Within DFT-r2SCAN, triclinic Bi3O2(PO4)2 in P-1 is found to have a saturation magnetization of 0.055 T and a spin polarization of the density of states at the Fermi level of -50 %.
AlAmTaO5 in C2/c was studied in DFT-HSE06, where its theoretical band gap equals 1.32 eV.
orthorhombic La3Pt2Zn2Si4 in Immm was studied in DFT-r2SCAN, where its elastic tensor component C11 equals 146 GPa, its elastic tensor component C12 equals 64.1 GPa, its elastic tensor component C13 equals 60.1 GPa, its elastic tensor component C22 equals 185 GPa, its elastic tensor component C23 equals 85.1 GPa and its elastic tensor component C33 equals 182 GPa.
Within DFT-r2SCAN, trigonal Pb3P6O6N8 in P-3 is found to have a mean Bader charge on lead atoms of 1.52 e, a mean Bader charge on phosphorus atoms of 3.70 e, a mean Bader charge on oxygen atoms of -1.53 e and a mean Bader charge on nitrogen atoms of -2.20 e.